DFT results

* amorphous SiO$_{2}$ with a methylated surface, used as a model of SiOCH, having 2.8 Si-CH$_{3}$ and 1.4 OH per square nanometer, pyridine adsorbed, 1.45 nm² supercell, gas pressure 10 Pa: transition-state theory on r2SCAN+rVV10 (remark: not checked against measurements; one patch of a glass that a learned potential made; the slab may have a lower form) base-10 logarithm of the equilibrium fractional coverage of the intact adsorbate at 250 °C, without reactions -5.0